Calculated properties

| Crystal | Case | Method | Remark | Quadrupole coupling C_Q of ⁷¹Ga [MHz] |
|---|---|---|---|---|
| amorphous In-Ga-O with In:Ga = 1:5 | Ga atom (bonded to 4 O; 2.81 Å from the defect) at interstitial H (charge +1; as a hydroxyl; nearest metals Ga at 2.5 Å, Ga at 2.6 Å, In at 2.8 Å, Ga at 2.8 Å and Ga at 2.8 Å) | HSE06 on r²SCAN geometries | such values missed their lab check; a learned potential made the glass; includes a lasting rearrangement of the glass | 18.9 |